formula; symmetry; case; method; result
CoPd₂Sb₈; #2; -; HSE06; D(E) averaged from about 0.4 eV below to about 0.4 eV above EF 0.335 states/eV per atom
Ti₂Nb₃Ta₂C₇; #8; -; vdW-DF-cx; D(E) averaged from about 0.4 eV below to about 0.4 eV above EF 0.338 states/eV per atom
UIr₃B₂; #191; point defect Rh(Ir), substitution level 1/18; r2SCAN; "D(E) averaged from about 0.4 eV below to about 0.4 eV above EF 0.613 states/eV per atom; spin polarization near the Fermi level 53.73 %; cell spin magnetic moment 12.88 Bohr magnetons; maximum site-projected spin moment 2.312 Bohr magnetons"
Ag₇Au; #2; -; PBEsol; D(E) averaged from about 0.4 eV below to about 0.4 eV above EF 0.257 states/eV per atom
tau-manganese aluminum; #123; point defect Sc(Al), substitution level 1/16; r2SCAN+rVV10; "D(E) averaged from about 0.4 eV below to about 0.4 eV above EF 0.559 states/eV per atom; spin polarization near the Fermi level -41.02 %; cell spin magnetic moment 42.63 Bohr magnetons; maximum site-projected spin moment 2.886 Bohr magnetons"
Sc₆IrAg₅; #71; -; HSE12s; D(E) averaged from about 0.4 eV below to about 0.4 eV above EF 0.570 states/eV per atom
ZrNb₂N₃; #187; -; OFR2; D(E) averaged from about 0.4 eV below to about 0.4 eV above EF 0.308 states/eV per atom
RuRh₄; #12; -; TM; D(E) averaged from about 0.4 eV below to about 0.4 eV above EF 1.233 states/eV per atom
Nb₃V₃IrAu; #146; -; LDA; D(E) averaged from about 0.4 eV below to about 0.4 eV above EF 1.090 states/eV per atom
MgZr₅In₆; #2; point defect V(Zr)× (next to 8 In, 1 Mg and 3 Zr), supercell size: 24 atoms; HSE06; D(E) averaged from about 0.4 eV below to about 0.4 eV above EF 0.418 states/eV per atom
NbRhCo₄; #216; point defect Nb(Co)×, supercell size: 24 atoms; PBEsol; "D(E) averaged from about 0.4 eV below to about 0.4 eV above EF 1.288 states/eV per atom; spin polarization near the Fermi level -43.73 %; cell spin magnetic moment 16.69 Bohr magnetons; maximum site-projected spin moment 1.356 Bohr magnetons"
Ca₅AuSi₂; #69; point defect Na(Ca) (site 2 of 3), substitution level 1/20; r2SCAN; D(E) averaged from about 0.4 eV below to about 0.4 eV above EF 0.535 states/eV per atom